At the DFT (LDA) level, a thin film exposing the (001) face of titanium monoselenide (about 9 Å thick, with S for the outermost Se) shows an average DOS within approximately ±0.2 eV of the Fermi level of 1.367 states/eV per atom, a spin polarisation near the Fermi level of 6.29 % and a largest on-site spin moment of 0.272 Bohr magnetons.